DFT results

bare W(110), one impact of a neutral 25 eV Xe atom, incident along the normal, aimed at a point 0.1 Å from the highest W atom, on a line that passes 0.10 Å from W at the top and 1.48 Å from W 2.1 Å below the top, slab at 0 K / r2SCAN molecular dynamics (remark: one trajectory, not a mean) / total kinetic energy of the atoms remaining at the end of the 417 fs trajectory: 5.18 eV / rise in the system's potential energy when the run ends at 417 fs: 10.61 eV / dissipated energy E_diss from damping that mimics the surrounding solid (end of run, 417 fs): 6.80 eV
Si(100)-(2×1):F with one F per dimer Si atom, one impact of a neutral 25 eV Ne atom, θ_i = 0°, b = 1.31 Å from Si at −2.5 Å and 0.63 Å from Si at −3.9 Å relative to the top, T_slab = 0 K / r2SCAN molecular dynamics (remark: one trajectory, not a mean) / total kinetic energy of the atoms remaining at the end of the 557 fs trajectory: 3.71 eV / rise in the system's potential energy when the run ends at 557 fs: 9.74 eV / dissipated energy E_diss from damping that mimics the surrounding solid (end of run, 557 fs): 11.47 eV
aminated m-HfO2(001) surface, with 3.8 nm⁻² bridging NH2 and 3.8 nm⁻² bridging OH, one impact of a neutral 25 eV Ar atom, along the surface normal, aiming point 0.1 Å from the uppermost Hf atom, trajectory missing H 1.2 Å above the top by 1.90 Å and N 0.4 Å above the top by 1.82 Å, 0 K slab / r2SCAN molecular dynamics (remark: one trajectory, not a mean) / total kinetic energy of the atoms remaining at the end of the 145 fs trajectory: 4.96 eV / rise in the system's potential energy when the run ends at 145 fs: 7.45 eV / dissipated energy E_diss from damping that mimics the surrounding solid (end of run, 145 fs): 0.23 eV
reconstructed amorphous SiO2 with F, one impact of a neutral 35 eV Ar atom, incident along the normal, aimed at a point 0.1 Å from the highest atom, which is F, on a line that passes 0.10 Å from F 0.8 Å above the top and 1.02 Å from Si 0.4 Å below the top, slab at 0 K / r2SCAN molecular dynamics (remark: the total energy wasn't well conserved; the slab is thin for this impact; one trajectory, not a mean; a learned potential made the glass) / total kinetic energy of the atoms remaining at the end of the 864 fs trajectory: 2.53 eV / rise in the system's potential energy when the run ends at 864 fs: 6.73 eV / dissipated energy E_diss from damping that mimics the surrounding solid (end of run, 864 fs): 26.82 eV